Calculated properties

cubic TiFeRhAl (F-43m, no. 216), holes in the valence band by HSE06 with spin–orbit coupling → Seebeck coefficient at 300 K (doping 1e+18 per cm³) 501 μV/K, Seebeck coefficient at 300 K (doping 1e+19 per cm³) 307 μV/K, Seebeck coefficient at 300 K (doping 1e+20 per cm³) 137 μV/K, Seebeck coefficient at 300 K (doping 1e+21 per cm³) 34 μV/K
orthorhombic SrBiO2I (Cmcm, no. 63), holes in the valence band by r²SCAN with spin–orbit coupling → Seebeck coefficient at 300 K (doping 1e+18 per cm³) 655 μV/K, Seebeck coefficient at 300 K (doping 1e+19 per cm³) 457 μV/K, Seebeck coefficient at 300 K (doping 1e+20 per cm³) 263 μV/K, Seebeck coefficient at 300 K (doping 1e+21 per cm³) 102 μV/K